Computed values

ZrO2 in #137 | LDA | me* 0.75 m_e